a single Co adatom on Cu(100) under 3% of biaxial compression by PBEsol (remark: not checked against measurements) -> hopping diffusion barrier in the easiest direction 0.683 eV, barrier for exchange with a surface atom 1.140 eV